We ran r2SCAN+rVV10 on rescaled r2SCAN geometries on one helium atom captured by a single vacancy in molybdenum (Im-3m) (He next to 14 Mo, including the vacancy's formation, He taken from He gas) (remark: not checked against measurements) and found that its energy of solution ΔE_sol (ZPE not included) is 4.90 eV and its dissolution energy with r2SCAN zero-point correction is 4.98 eV.
When Si(111) with one H on every top Si atom after H→F exchange of 5.2 per nm² (1.15 nm² cell) is calculated with r2SCAN+rVV10 (remark: this method missed its lab check on level shifts), the energy of the highest occupied electronic state in the slab's upper half, with the vacuum level at zero is -6.10 eV and the LUMO energy of the top half of the slab with respect to the vacuum level is -4.88 eV.
We ran HSE06 on r2SCAN geometries on a Zn atom (bonded to 4 O; 2.48 Å from the defect) at interstitial H (charge -1; as a hydroxyl; nearest metals Zn at 2.5 Å, Ga at 2.6 Å, Zn at 2.6 Å, Zn at 2.6 Å and In at 2.7 Å) in amorphous In-Ga-Zn-O (In:Ga:Zn = 3:1:2) (remark: such values missed their lab check; a learned potential made the glass; it may ionize in a larger cell; metals trap two of the electrons, and in HSE06 such forms are almost never as stable as charge +1; includes a lasting rearrangement of the glass) and found that its ⁶⁷Zn quadrupole coupling constant (C_Q) is -26.8 MHz.
We ran scalar-relativistic r2SCAN on a single gas-phase pair of neutral Ar atoms (lowest electronic state found, relative to the separate atoms) (remark: this method missed its lab check on noble gases' repulsion below 80 eV) and found that its two-body interaction energy at 0.45 Å separation is 1032.3 eV, its two-body interaction energy at 0.5 Å separation is 782.1 eV, its two-body interaction energy at 0.6 Å separation is 483.2 eV, its two-body interaction energy at 0.7 Å separation is 321.7 eV, its two-body interaction energy at 0.8 Å separation is 215.8 eV and its two-body interaction energy at 0.9 Å separation is 142.8 eV.
We ran RPBE on r2SCAN+rVV10 geometries on one Li atom on free-standing monolayer 1H-WS2 with two neighbouring empty S columns (remark: the same calculation in r2SCAN+rVV10 missed its lab check; the top is a crossing of two electronic states) and found that its saddle-point energy for permeation relative to the free atom is 0.94 eV and its transition-state energy for passing through the sheet, relative to an adatom on the pristine sheet is 1.89 eV.
When the reaction Al* + PMe3(g) → Al(PMe3)* at a top Al atom (originally bonded to 5 F) on α-AlF3(01-12) at its fivefold-coordinated site (1.92 nm² cell) is calculated with HSE06-D3(BJ)//r2SCAN+rVV10 (remark: not checked against measurements), the reaction energy ΔE for taking up the ligand is -2.12 eV.
When a defect pair of Si-site B and Si-site P in beta-trisilicon tetranitride (charge +1, spin 1/2, about C1 symmetry, nucleus: B with 4 N at 1.56 to 1.71 Å, part of the defect, 1.71 Å from the atom with the most spin) is calculated with r2SCAN on HSE06 geometries (remark: the sign means little, as η is near 1), the e²qQ/h for ¹¹B is -1.01 MHz.
We ran DFT-PBEsol on interstitial O in a stack of monoclinic HfO2(010) between W(110) electrodes with 5.6 more O per nm² (1.3 Å from the electrode's outer plane at interface 2, 9.4×10¹³ per cm²) (remark: one site in one model) and found that its Bader electrons gained by the electrode from the defect is -1.01 and its Q_Bader(O) is -1.21 e.
When cation-deficient wurtzite ZnO with 2.08% of cation sites vacant to compensate Si on 2.08% of cation sites (stress-free, one quasi-random Zn46SiO48 cell) is calculated with DFT (r2SCAN) (remark: not checked against measurements), the piezoelectrically stiffened longitudinal sound velocity along the c axis is 6.34 km/s.
When an O atom (neighbours Ga at 1.82 Å (which has 4 O), In at 2.19 Å (6 O), In at 2.31 Å (6 O), In at 2.41 Å (6 O)) in amorphous In-Ga oxide (In:Ga = 3:1) (defect-free, quenched sample 3) is calculated with LAK ΔSCF on r2SCAN geometries (remark: not checked against measurements; a learned potential made the glass), the oxygen 1s core-level binding energy minus its mean value in the film without defects is 0.50 eV.
When an isolated pair of neutral P and Lu atoms (lowest electronic state found, relative to the separate atoms) is calculated with scalar-relativistic CCSD(T) (remark: not checked against measurements; less sure, as one determinant describes the pair poorly), the two-body interaction energy at 1.4 Å separation is 20.20 eV.
When the conversion of [SnF3(OH)(H2O)2] to [SnF4(H2O)2] in water with uptake of HF and release of H2O is calculated with PBE0-D3(BJ)/SMD//B3LYP-D4 with 12 explicit outer waters (remark: not checked against measurements, and ωB97M-V/SMD's mean absolute error on binding constants is 1.8 log units), the log10(Keq) at T = 25 °C is 2.8.
We ran r2SCAN on HSE06 geometries on As-site Cl in gallium monoarsenide (charge +1, spin 1/2, about C3v symmetry, nucleus: Ga with 4 As at 2.45 Å, 4.0 Å from the atom with the most spin, mean of 3 alike) (remark: this charge is never the stable one; the isotropic part lacks core polarization; in a test radical the isotropic part was over 25% off the all-electron value) and found that its ⁶⁹Ga isotropic hyperfine coupling is 168 MHz and its b(⁶⁹Ga) (axial hf term, A∥ = a + 2b) is 5.83 MHz.
We ran DFT-PBEsol on the [001]-oriented step edge on the (110) face of moly disilicide (C11b structure, unreconstructed, one layer high, from the vicinal (210) surface with terraces 6.8 Å wide) (remark: the same calculation in r2SCAN+rVV10 missed its lab check) and found that its step energy per repeat unit along the edge is 1346 meV and its formation energy per unit length of step edge is 172.1 meV/Å.
We ran r2SCAN-D4//ωB97X-D3(BJ) on the gas-phase addition WO2Cl2 + H2 → W(OH)2Cl2 (remark: not checked against measurements; strong spin-orbit coupling is left out) and found that its reaction enthalpy ΔHr (298 K) is 136.0 kJ/mol.
When BF3 adsorbed on the Ir(111) surface is calculated with optB88-vdW//rev-vdW-DF2 (remark: the same calculation in rev-vdW-DF2 missed its lab check), the binding energy to the surface (negative if bound) is -0.27 eV and the formation energy (gas-phase references: HF, BH3, H2) is -4.50 eV.
We ran CCSD(T)//ωB97X-D3(BJ) on the metathesis reaction In(CH3)3 + Al(CH3)2Cl → In(CH3)2Cl + Al(CH3)3 in the gas phase (remark: not checked against measurements) and found that its reaction enthalpy ΔHr (298 K) is 13.8 kJ/mol.
When a 5-layer stack of WSe2 in AbA BcB CaC BcB CbC stacking (sites lettered from the bottom, anions in capitals) is calculated with HSE06-D3(BJ) on r2SCAN+rVV10 geometries (remark: not checked against measurements), the electrostatic potential offset between vacuum plateaus (top minus bottom) is -45.3 mV and the 2D electric polarization along the upward surface normal is -0.401 pC/m.
When a perovskite SrTiO3 supercell of 4 formula units with 1 Ti replaced by In and another 1 by Nb (lowest arrangement found, stress-free, space group P1) is calculated with r2SCAN+rVV10 (remark: not checked against measurements), the relative contribution of O orbitals to the VB edge is 0.98, the fractional contribution of titanium to the conduction band edge is 0.90 and the fractional contribution of oxygen to the conduction band edge is 0.07.
We ran RPBE//r2SCAN+rVV10 on the etch step *TaCl + *Cl → TaCl2(g) (the Ta is an adatom, and takes Cl from the terrace) on Ta(110) with 3.3 Cl per nm² on its terrace (1.23 nm² cell) (remark: not checked against measurements) and found that its activation energy is 0.27 eV and its transition-state energy relative to the adsorbed products is 0.56 eV.
We ran RPBE on rev-vdW-DF2 geometries on isolated Rh atom on defective free-standing ML 1H-TaS2 (one V_S, upper S sublayer) (remark: not checked against measurements) and found that its Eb(top→bottom) through the sheet, referenced to the landing site is 2.04 eV and its Eb(bottom→top) through the sheet, referenced to the landing site is 2.00 eV.
When polar orthorhombic (Pca21) HfO2 with Sc on 12.5% of the cation sites and compensating vacancies on 3.12% of the O sites ((111) film at 0% biaxial strain, one quasi-random Hf28Sc4O62 cell, single domain, axis 1 the long one and 3 along the polarization as counted from fluorite) is calculated with DFT-PBEsol (remark: not checked against measurements), the e33 is -0.80 C/m², the e31 is -0.81 C/m², the e32 is -0.93 C/m², the e15 is -0.05 C/m² and the e24 is 0.62 C/m².
We ran HSE06 on r2SCAN geometries on an additional calcium atom in the amorphous AlN matrix (charge +2, Fermi level at mid-gap, mean over cells' lowest sites) (remark: not checked against measurements; a learned potential made the glass) and found that its E_sol (ref. free Ca atom) is -2.28 eV.
We ran DFT (r2SCAN) on a Zn atom (bonded to 4 O at 1.90 to 2.22 Å) in amorphous In-Ga-Zn-O (In:Ga:Zn = 1:1:2) (defect-free, quenched sample 1) (remark: such values missed their lab check; a learned potential made the glass; the sign means little, as η is near 1) and found that its ⁶⁷Zn quadrupole coupling constant (C_Q) is 29.1 MHz and its asymmetry parameter of the nuclear quadrupole interaction is 0.93.
We ran r2SCAN+rVV10//rev-vdW-DF2 on MoNCl2(ad) → MoNCl(ad) + Cl(ad) on β-Mo2N(001) (Mo/N-terminated) (remark: the same calculation in rev-vdW-DF2 missed its lab check) and found that its activation energy from the adsorbed reactant is 0.42 eV.
When the cyclic adsorbate cyclo[C(CHCH3)CHCHCHCH] on a Ni(111) slab is calculated with RPBE//rev-vdW-DF2 (remark: the same calculation in rev-vdW-DF2 missed its lab check), the binding energy to the surface (negative if bound) is -0.86 eV and the formation energy ΔEf with respect to gaseous CH4 and H2 is 8.17 eV.
We ran ωB97X-D3(BJ) on gaseous CF4⁺ (doublet, in loosely held pieces, cation of: carbon tetrafluoride) and found that its Hirshfeld partial charge on carbon is 0.52 e, its minimum Hirshfeld charge on a single F atom is 0.08 e, its max. Hirshfeld charge on one F atom is 0.13 e, its Hirshfeld ρs(C) is 0.00, its lowest Hirshfeld atomic spin density among the F atoms is 0.00 and its max. Hirshfeld spin on any one F atom is 1.
When the gas-phase dissociative electron attachment e⁻ + BH(NMe2) → B(NMe2) + H⁻ is calculated with ωB97M-V//ωB97X-D3(BJ) (remark: not checked against measurements), the Eth (thermochemical, 0 K) is 2.10 eV.
When Ti on C's site in 3C-SiC (F-43m) is calculated with DD-RSH-CAM, the d_min(Ti–C), q = +3 is 2.03 Å, the Δr(Ti) from the lattice site, q = +3 is 1.48 Å, the d_min(Ti–C), q = +2 is 2.06 Å, the Δr(Ti) from the lattice site, q = +2 is 1.43 Å, the d_min(Ti–C), q = +1 is 2.05 Å and the Δr(Ti) from the lattice site, q = +1 is 1.43 Å.
When the aqueous conversion of [Ni(C6H15NO3)(H2O)2]²⁺ (octahedral, triplet, ligand bound by 3 alcohol OH and 1 amine N, protonated at coordinated alcohol O ×3) to [Ni(C6H15NO3)(H2O)4]²⁺ (octahedral, triplet, ligand bound by 1 alcohol OH and 1 amine N, protonated at alcohol O ×2 and coordinated alcohol O) (balanced by liquid water; ligand, in any protonation state: triethanolamine) is calculated with LC-ωPBE-D3(BJ)/SMD//B3LYP-D4 with no outer waters (remark: not checked against measurements), the standard Gibbs free energy change at 25 °C is 44.2 kJ/mol.
When a single Rh adatom at an A-type step on Rh(111) with Ni in every other edge site is calculated with transition-state theory on r2SCAN+rVV10 with PBEsol's prefactor (remark: this method missed its lab check on barriers; the slab's magnetism may be an artefact; the added element's arrangement is assumed), the on-terrace surface-diffusion hopping rate per path at 25 °C is 4.8e+09 s⁻¹, the on-terrace surface-diffusion hopping rate per path at 100 °C is 1.7e+10 s⁻¹ and the on-terrace surface-diffusion hopping rate per path at 250 °C is 7e+10 s⁻¹.
We ran LAK on r2SCAN geometries on a Zn atom (bonded to 4 O; to 3 O without the defect; 2.64 Å from the defect) at an O vacancy (charge +2; the missing O was bonded to 2 In and 1 Zn; nearest metals In at 2.5 Å, In at 2.5 Å, Zn at 2.6 Å, Ga at 2.7 Å and Ga at 3.4 Å) in amorphous In-Ga-Zn oxide (In:Ga:Zn = 2:1:1) (remark: such values missed their lab check; a learned potential made the glass) and found that its ⁶⁷Zn quadrupole coupling constant (C_Q) is 22.9 MHz.